Calculated properties

## Co4Mo2NbTa [P-4m2], constrained to the TaNbW4Mo2 lattice
DFT-PBEsol results
net magnetization: 0.9 Bohr magnetons per atom

## Al2CoRh2 [I4/mmm]
DFT-PBEsol results
net magnetization: 0.4 Bohr magnetons per atom

## CMnO3 [P2/c], ↑↑↓
DFT-HSE06 results
net magnetization: 0.3 Bohr magnetons per atom

## HfCrAl6 [P4/mmm], spins 120° spiral
SOGGA results
net magnetization: 0.0 Bohr magnetons per atom